Simulation summary

1. Co3Pd5 (space group P4/mmm): DFT (PBEsol) a-axis lattice constant 2.669 angstrom, c-axis length 14.78 angstrom
2. open-framework Si (Si24), substitutional Fe (FeSi) (site 1 of 3), 1 in 36: DFT (r2SCAN) a-axis lattice constant 3.819 angstrom, unit-cell parameter b 10.68 angstrom, c-axis length 12.69 angstrom, average of the 4 shortest interatomic distances from the doping site 2.270 angstrom, change in average atomic volume -0.657 %
3. L21-AlNi2Ti, Fe replacing Al (FeAl), 1 in 8: DFT (PBEsol) a-axis lattice constant 5.811 angstrom, average of the 8 shortest interatomic distances from the doping site 2.582 angstrom, change in average atomic volume -0.762 %
4. ZnCdSSe (space group R3m), In replacing Cd (InCd) (site 2 of 4), 1 in 12: DFT (r2SCAN) a-axis lattice constant 4.055 angstrom, c-axis length 81.42 angstrom, average of the 4 shortest interatomic distances from the doping site 2.573 angstrom, change in average atomic volume 0.727 %
5. Ni2Co (space group Immm): DFT (PBEsol) a-axis lattice constant 2.443 angstrom, unit-cell parameter b 3.478 angstrom, c-axis length 7.334 angstrom, density 9.399 g/cc, mean nearest-neighbor separation 2.434 angstrom, minimum distance between any two atoms 2.430 angstrom
6. AgYSrSe3 (space group C2/m): DFT (r2SCAN) a-axis lattice constant 18.12 angstrom, unit-cell parameter b 4.128 angstrom, c-axis length 8.646 angstrom
7. V3P (space group Pm-3n), Se replacing P (Se_P), 1 in 8: DFT (r2SCAN) a-axis lattice constant 4.611 angstrom, average of the 12 shortest interatomic distances from the doping site 2.610 angstrom, change in average atomic volume 0.741 %
8. Ga3Al3P5Sb (space group P3m1): DFT (r2SCAN) a-axis lattice constant 3.931 angstrom, c-axis length 19.48 angstrom
9. GeSi11C2 (space group Cm), N substituting for C (site 1 of 2), 1 in 6: DFT (r2SCAN) a-axis lattice constant 15.77 angstrom, unit-cell parameter b 3.665 angstrom, c-axis length 8.935 angstrom, average of the 4 shortest interatomic distances from the doping site 2.112 angstrom, change in average atomic volume 0.025 %
10. Ga6FeY2 (space group Fm-3m): DFT (PBEsol) a-axis lattice constant 8.564 angstrom, density 6.894 g/cc, mean nearest-neighbor separation 2.529 angstrom, minimum distance between any two atoms 2.383 angstrom
11. Hf5Ge3 (space group P63/mcm), Pb replacing Hf (PbHf) (8-fold site), 1 in 20: DFT (r2SCAN) a-axis lattice constant 7.983 angstrom, c-axis length 5.550 angstrom, average of the 8 shortest interatomic distances from the doping site 2.900 angstrom, change in average atomic volume 1.488 %
12. L12 InAg3, Ni replacing Ag (NiAg), 4.17% Ni: DFT (r2SCAN) a-axis lattice constant 4.167 angstrom, average of the 12 shortest interatomic distances from the doping site 2.887 angstrom, change in average atomic volume -1.329 %
13. D88 Ti5Si3, Fe replacing Si (FeSi), 1 in 12: DFT (r2SCAN) a-axis lattice constant 7.430 angstrom, c-axis length 5.123 angstrom, average of the 11 shortest interatomic distances from the doping site 2.652 angstrom, change in average atomic volume -0.381 %
14. Sr4IrPd (space group C2/c): DFT (r2SCAN) a-axis lattice constant 8.831 angstrom, unit-cell parameter b 13.46 angstrom, c-axis length 6.820 angstrom, density 5.490 g/cc, mean nearest-neighbor separation 3.061 angstrom, conventional-cell β 104.4 degrees
15. MnRh6Ga (space group Pmmm): DFT (PBEsol) a-axis lattice constant 3.759 angstrom, unit-cell parameter b 5.324 angstrom, c-axis length 5.326 angstrom
16. HfPdCu (space group P4/nmm), Co substituting for Pd, 1 in 8: DFT (r2SCAN) a-axis lattice constant 3.371 angstrom, c-axis length 8.339 angstrom, average of the 10 shortest interatomic distances from the doping site 2.766 angstrom, change in average atomic volume -1.185 %